Compound; Theory; Most stable charge with Fermi level in mid gap [e]; Highest stable charge [e]; Lowest stable charge [e]
S substituting for Se beside an empty Se site in the other Se sublayer of an unsupported 2H-WSe₂ monolayer; dielectric-dependent range-separated hybrid r2SCAN; 0.00; 0.00; -1